PBE0-D3(BJ)//ωB97X-D3(BJ) predicts that the post-reaction complex of the abstraction HfF$_4$ + H → HfF$_3$ + HF in the gas phase (calculated as a doublet) (remark: not checked against measurements; strong spin-orbit coupling is left out) has an enthalpy change from the free reactants at 298 K of 64.7 kJ mol⁻¹.